Simulation summary

Calculations on a (10-10) slab of MnSc<sub>6</sub>As<sub>2</sub> (thickness ≈ 12 Å, indices referred to the ordered cell, Ti substituted for the outermost Sc) with HSE06 hybrid DFT yield a density of states within about 0.2 eV of the Fermi level of 0.317 states/eV per atom, a spin polarisation near the Fermi level of -4.97 % and a largest spin moment on one atom of 3.335 μB.
With DFT-LDA, we obtain for Ag<sub>3</sub>Au<sub>2</sub>Mg<sub>2</sub>(100) in C2/m (8.8 Å slab) a density of states within about 0.2 eV of the Fermi level of 0.300 states/eV per atom.